DFT results

compound  space group  system  theory  remark  result
AgCuCo2O4  P-6m2  at the lattice parameters of AgCuFe2O4  r2SCAN  doubtful: it relaxed to a cell whose proportions differ from the given one's by over 8%  wavenumber of the lowest-lying optical phonon at the Brillouin zone centre (negative if imaginary) 59.66 cm⁻¹
Ti2AgIn  P4/mmm  -  PBEsol  -  magnetization M 0.16 μ_B/atom
RbNaCdS2  I-4m2  -  SevenNet-0+D3(BJ) (machine-learned potential)  -  wavenumber of the lowest-lying optical phonon at the Brillouin zone centre (negative if imaginary) 43.78 cm⁻¹
HgO  R3m  at the lattice parameters of CdO  r2SCAN  -  mean NN distance 2.179 Å; average nearest-neighbor distance at the 4-coordinate Hg site 2.198 Å
CaZnGe  P63/mmc  at the lattice parameters of CaZnSi  HSEsol  -  calculated band gap 0.00 eV
ordered SrAl1.5Ga2.5S7  P1  -  HSE06  -  mean atomic volume 24.6 Å³ per atom
CsYSTe  R3m  -  r2SCAN  -  heat of formation -1.89 eV atom⁻¹
ZrSnO4  I-4m2  +0.8% biaxial strain in the (001) plane  PBEsol  -  energy relative to the unstrained structure 1.198 meV per atom; average in-plane stress (tensile positive) 1.874 GPa
CdHfO3  R-3  (10-10) in-plane biaxial strain of +0.8%  PBEsol  -  mean atomic volume 13.1 Å³ per atom
BaPdAgGa  R3m  -  PBEsol  -  calculated band gap 0.00 eV
InSnSe3  P-31m  -  rMS-RPBEl  doubtful: it includes the strain energy of another functional's geometry  heat of formation -0.30 eV atom⁻¹
Al5P4As  I-4m2  -3.6% uniaxial strain along [100]  MS-B86bl  -  mean atomic volume 20.9 Å³ per atom
ordered MgBr0.5I1.5  Pm  [010] axis strained uniaxially by -3%  r²SCAN+D3(BJ)  -  energy relative to the unstrained structure 4.790 meV per atom; uniaxial stress σ (positive in tension) -1.618 GPa
ordered PbS0.25Se0.75  R-3m  -  PBEsol  without LO-TO splitting  maximum zone-center phonon frequency (no LO-TO splitting) 203 cm⁻¹
CaSbAsO6  P312  -  r2SCAN  -  average electron effective mass 0.43 m_0
YTeF  P63mc  -  PBEsol+D3(BJ)  -  directional harmonic mean hole mass ⟨1/m_h*⟩⁻¹ 0.574 m_0; arithmetic mean of the Voigt and Reuss shear moduli 22.21 GPa; E_VRH 60.00 GPa; elastic constant C11 104.8 GPa; elastic constant C12 47.62 GPa